Within transition-state theory with Eckart tunneling on PW6B95-D3(BJ)//ωB97X-D3(BJ) (ωB97X-V for some structures), the gas-phase ligand exchange WHF5 + BH3 → WH2F4 + BH2F (remark: not checked against measurements; overstated, as the saddle lies below the reactants) is found to have a log10 of the high-pressure-limit rate constant (cm³ molecule⁻¹ s⁻¹) at 100 °C of -9.2, a log10 of the high-pressure-limit rate constant (cm³ molecule⁻¹ s⁻¹) at 200 °C of -9.2, a log10 of the high-pressure-limit rate constant (cm³ molecule⁻¹ s⁻¹) at 300 °C of -9.2 and a log10 of the high-pressure-limit rate constant (cm³ molecule⁻¹ s⁻¹) at 400 °C of -9.5.
Within r²SCAN on r²SCAN+rVV10 geometries, a surface Ti atom (bonded to 5 O, and to O of the adsorbate; 1.0 Å below the adsorbate-free surface's top heavy atom) beside the adsorbed product of the step MeOH → OMe* + H* (MeOH dissociates at a bond to H) on clean rutile TiO$_2$(110) (coverage 0.87 per nm²) (remark: the product may have lower forms; less sure, as electrons probably drifted into a level that the hole pulls down) is found to have a q$_{Bader}$(Ti) with the core hole (hole charge included) of 2.10 e.
Within r²SCAN+rVV10, Sn on Te's site in BiSbTe3 (P2/m) (an ordered alloy, on the 2n site with 1 Sb + 2 Bi neighbours at a mean 3.04 Å) (remark: this charge state isn't settled) is found to have a Bader charge on Sn for defect charge state q = +2 of 0.45 e, a Bader charge on Sn for defect charge state q = 0 of 0.24 e and a Bader charge on Sn for defect charge state q = -2 of 0.12 e.
Within r2SCAN, an O atom (bonded to 4 In; 2.59 Å from the defect) at an O vacancy holding one H (charge +1; as H on metal; the missing O was bonded to 4 In; nearest metals In at 2.3 Å, In at 2.4 Å, In at 2.5 Å, In at 2.5 Å and In at 3.0 Å) in amorphous In2O3 (remark: such values missed their lab check; a learned potential made the glass) is found to have a ¹⁷O QCC (C_Q) of -3.18 MHz and a quadrupolar asymmetry of 0.32.
Within HSE06 on r²SCAN+rVV10 geometries, polar orthorhombic (Pca21) ZrO2 with uncompensated vacancies on 1.56% of the O sites (clamped to the polar phase's (001) plane at 0% biaxial strain, in its own lowest orientation, Zr32O63 cell) (remark: not checked against measurements) is found to have a highest occupied level relative to that of the polar Pca2_1 film, aligned at the anions of 0.00 eV and a conduction band minimum relative to that of the polar Pca21 film (aligned at the anions) of 0.00 eV.
Within ωB97M-V/SMD//B3LYP-D4, the Si-O bond-breaking reaction between the SiON model cluster Si(OH)$_3$-OSi(NH$_2$)$_3$ and water in aqueous solution (3 further explicit waters, in pure water, associative path) (remark: this method missed its lab check; the change with temperature is unreliable) is found to have a Gibbs energy of activation at 80 °C taken as the largest increase from the reactants or any preceding minimum of 88.4 kJ/mol, a lg(k/s⁻¹) per bond from Eyring theory in pure H2O at 80 °C of -0.2, a Gibbs energy of activation at 160 °C taken as the largest increase from the reactants or any preceding minimum of 105.0 kJ/mol and a lg(k/s⁻¹) per bond from Eyring theory in pure H2O at 160 °C of 0.3.
Within ωB97X-D3(BJ), the gas-phase oxidative addition Ru(cod)(CO)$_2$ + SiH$_2$Cl$_2$ → RuH(SiHCl$_2$)(cod)(CO)$_2$ (cod: 1,5-cyclooctadiene) is found to have a first reactant's Hirshfeld charge on ruthenium of 0.24 e, a Si–H bond length (reacting bond, second reactant) of 1.47 Å, a Si–H Mayer bond order in the second reactant (reacting bond) of 0.94 and a Hirshfeld atomic charge q(Si) in the second reactant of 0.35 e.
A C atom (in C4H10Al; bonded to 3 H and C; one of 2 alike) of the adsorbed product of the step O-H* + AlEt3 → O-AlEt2* + C2H6 on hydroxylated m-ZrO$_2$(001) slab with 7.5 bridge-bonded OH per nm² of surface (coverage 0.93 per nm²) was studied in r²SCAN on r²SCAN+rVV10 geometries (remark: the product may have lower forms), where its ground-state partial charge on C from Bader analysis equals -0.01 e, its q$_{Bader}$(C) with the core hole (hole charge included) equals -1.09 e, its gain in QTAIM electron population of the adsorbate due to the core hole (exaggerates the charge transfer) equals 0.09 and its range (max − min) of C 1s shifts over like atoms in the initial-state approximation equals 0.33 eV.